Simulation summary

According to r2SCAN on r2SCAN+rVV10 geometries, a T-phase (P42/nmc) ZrO₂ (001) film with 6 layers of metal ions and vacuum on both sides (indexed on a 3.6 × 3.6 × 5.2 Å cell, with 2 NH3 taken up on each face per 26 Å² cell) (remark: not checked against measurements; it may have no barrier to the lower form; sensitive to the arrangement of H; only metastable) has a magnitude of the vacuum potential step across the slab of 0.00 eV.

At the r2SCAN+rVV10 level, a freestanding (1̄11)-oriented monoclinic Hf₀.₅Zr₀.₅O₂ (P21/c) thin film with a thickness of 5 cation layers (Hf and Zr in alternate planes, with 1 HF taken up on each face per 44 Å² cell) (remark: not checked against measurements; sensitive to the arrangement of H) shows a magnitude of the vacuum potential step across the slab of 0.08 eV and an IE shift vs. bare film (from bulk Ev, avg. of both faces) of -0.42 eV.